Computed values

a-Si3N4 whose surface holds 4.3 F and 4.3 NH per nm², N atom (bonded to 2 H and C, and to Si of the surface; donating an H bond to N) of intact adsorbed aniline, coverage 0.86 per nm² by r2SCAN ΔSCF on r2SCAN+rVV10 geometries (remark: its lab check passed, but had no case like this; one small patch, and a learned potential made the glass; the surface is metastable, as it has a lower form) => core-level N 1s binding energy (from the vacuum level of the adsorbate-free surface, calibrated to one measured line) 405.57 eV, core-level N 1s binding-energy shift (relative to the substrate's own line) 2.75 eV, initial-state part of the N 1s shift (relative to the substrate's own line) 2.08 eV, final-state (screening) part of the N 1s shift (relative to the substrate's own line) 0.67 eV